Calculated properties

RPBE run on a single Au adatom on Ru(0001) under 3% of biaxial compression (remark: the same calculation in r2SCAN+rVV10 missed its lab check on metal adatoms) finished: Eb of the adatom relative to the free atom (negative = bound) = -2.659 eV
r²SCAN run on ruthenium on Ni sites in the NiAl(110) / Ta-terminated WC-type TaN(0001) coincidence interface, one solute atom per 1.51 nm², matched at 13:20 surface cells, rotated by 16.1°, TaN strained by 1.5% and -0.6% (remark: not checked against measurements; an idealized interface, with no sites tried inside the TaN; the host has moments that may be an artifact; the conductor would break within itself first) finished: energy change on moving a substitutional solute atom from bulk NiAl to the TaN fracture surface = 0.73 eV
HSE run on N on O's site near the interface of amorphous HfO2 on amorphous InGaZn4O7, 5.5 Å into the amorphous HfO2 from interface 2, at a site bonded to 4 Hf (remark: one site in one model) finished: net spin magnetic moment in charge state +5 = 0.00 μ_B, minimum bond length at the N atom (N–O bond), charge state +5 = 1.222 angstrom, Q(N) from IAO analysis, charge state +5 = 0.32 e
r2SCAN+rVV10 run on OH adsorbed on hydroxylated MgO(111), with 13.1 bridging OH per nm², coverage 1.09 per nm², intact (remark: not checked against measurements; the gap nearly closes, so it's sensitive to the cell and method) finished: adsorption energy, defined as E(adsorbate/surface) − E(surface) − E(free adsorbate) = -0.65 eV
ωB97M-V/SMD//B3LYP-D4 run on TS2 for W–O cleavage in WO2(OH)-OWO2OH (WO3 cluster model) by F⁻ in water, 4 further explicit waters, etchant at 1 mol/L, a path on which the metal first binds the new group; at this point: H transfer finished: W-O Wiberg bond order (bond to the leaving group) = 0.26, partial charge on the central W from IAO population analysis = 2.10 e, leaving-oxygen IAO charge = -0.86 e
r2SCAN on r2SCAN+rVV10 geometries run on hydroxylated hexagonal La2O3(0001) (10.0 OH/nm²), C atom (in C9H24HfN3; bonded to 3 H and N; one of 3 alike) of the adsorbed product of the step O-H* + Hf(NEtMe)4 → O-Hf(NEtMe)3* + HNEtMe, coverage 0.83 per nm² (remark: one of several forms of this termination; the surface is metastable, as it has a lower form; the product may have lower forms) finished: net Bader charge of the carbon atom in the ground state = 0.34 e, highest minus lowest initial-state C 1s core-level shift (CLS) among like atoms = 0.21 eV
r²SCAN run on w-aluminum nitride, complex of a B-for-Al substitution and a Si-for-Al substitution, charge 0, C1 symmetry, local vibrational mode: the 2nd highest of 3, mostly of atoms other than the defect's B and Si, in a phonon gap finished: kinetic energy distribution (KED) fraction for the most strongly contributing of 3 N atoms located 1.60 Å from the defect B = 0.27, fraction of the mode's kinetic energy on an N atom 1.60 Å from the defect's B (2nd largest fraction among 3 such atoms) = 0.18, fraction of the mode's kinetic energy on a nearby Al atom = 0.07, proportion of the vibrational mode's kinetic energy carried by an N neighbour 1.60 Å away from the B of the defect (3rd greatest share of 3 such neighbours) = 0.06, proportion of the vibrational mode's kinetic energy localised on the boron of the defect = 0.05
r2SCAN+rVV10 run on W_3/ML-MoTe2 (ML = monolayer) (remark: this method missed its lab check; reactions weren't searched for, so a lower one may exist) finished: ΔE (surface-bond-breaking vs lowest-energy intact configuration) = -8.52 eV